Y2Ge2O7 (C2/m), +2% biaxial strain in the (001) plane, other dimensions held; MVS; theoretical electronic band gap: 5.0 eV
ScAgCd2 (Fm-3m); HSEsol; theoretical electronic band gap: 0.0 eV
Ga3BN2P2 (P-4m2); HSEsol; theoretical electronic band gap: 1.0 eV
ordered In0.5Ga0.5 (P-6m2); HSE03; theoretical electronic band gap: 0.0 eV
YBi3O4Se2 (Amm2), +1% biaxial strain in the (001) plane; PBEsol; theoretical electronic band gap: 1.4 eV
Sc2CuAgSe4 (Cm), at 3 GPa; r2SCAN; theoretical electronic band gap: 1.1 eV
Rb4AuI3 (Cmmm), at 6 GPa; PBEsol; theoretical electronic band gap: 3.1 eV
zinc blende GaN; DD-r²SCANH; theoretical electronic band gap: 3.3 eV; vs measured: band gap 3.3 eV (zincblende, 0 K, direct)
GaAl2P2Sb (I-4m2), +3% biaxial strain in the (001) plane; vdW-DF3-opt2; theoretical electronic band gap: 0.9 eV
Cs5HBr2F2 (C2/m); HSE06; theoretical electronic band gap: 4.2 eV
SrPdAs (P6_3/mmc); HSE06; theoretical electronic band gap: 0.0 eV
ordered Mg0.5Zn0.5O (P4/mmm), +1% uniaxial strain along [110]; GW (G0W0@r²SCAN); theoretical electronic band gap: 3.8 eV; vs measured: Mg0.5Zn0.5O (alloy): band gap 4.5 eV (film)
ZnSiAs2 (R3m), +1% biaxial strain in the (11-20) plane; r2SCAN; theoretical electronic band gap: 0.0 eV; vs measured: unstrained ZnSiAs2 (chalcopyrite, I-42d): band gap 1.7 eV (298 K)
LuAsO4 (I41/a); HSE06; theoretical electronic band gap: 5.9 eV
LaCu2Si (R-3m); HISS; theoretical electronic band gap: 0.0 eV
Pb3Sn2Se2Te3 (R3m); MS0; theoretical electronic band gap: 0.2 eV
RhNiAl2 (Cmmm); HSE03 (remark: doubtful: it relaxed to a cell whose proportions differ from the given one's by over 8%); theoretical electronic band gap: 0.0 eV
Hf5GaN4 (I4/m), at 6 GPa; HSE06; theoretical electronic band gap: 0.0 eV
KAgAsCl6 (C2); optB88-vdW; theoretical electronic band gap: 0.0 eV
HfSn2Se6 (C2/m); HSE06+D3(BJ); theoretical electronic band gap: 0.8 eV
SnBi2Se2Te2 (R3m); vdW-DF-cx; theoretical electronic band gap: 0.0 eV
AgSnSb (F-43m); vdW-DF2; theoretical electronic band gap: 0.0 eV
Ba2GaSbO6 (Fm-3m); r2SCAN; theoretical electronic band gap: 1.1 eV
enargite Cu3AsS4, +1% biaxial strain in the (100) plane, other dimensions held; HSE12s; theoretical electronic band gap: 1.6 eV; vs measured: unstrained Cu3AsS4 (enargite, Pmn21): band gap 1.28 eV
ilmenite-type ZnGeO3 (R-3); GW (G0W0@HSE06); theoretical electronic band gap: 5.3 eV
Mg2GeO4 (Fd-3m), +2% biaxial strain in the (001) plane, other dimensions held; DD-r²SCANH; theoretical electronic band gap: 6.7 eV; vs measured: Mg2GeO4 (spinel, Fd-3m): optical gap 5.1 eV (film, spectroscopic ellipsometry)
RbHS (R3m); HSE06; theoretical electronic band gap: 4.2 eV
B4NP2As (Pm); PBEsol (remark: doubtful: the gap is so narrow that the bands may be crossed or inverted); theoretical electronic band gap: 0.1 eV
Te2Se (R3m); HSE06+D3(BJ); theoretical electronic band gap: 0.8 eV
Mo5Ru3 (P4/mmm); HSE06; theoretical electronic band gap: 0.0 eV
VSe (P6_3/mmc), -2.4% biaxial strain in the (0001) plane; PBEsol+DMFT (remark: not the ground state); theoretical electronic band gap: 0.7 eV
Sc2BiTe (C2/m); r2SCAN; theoretical electronic band gap: 0.0 eV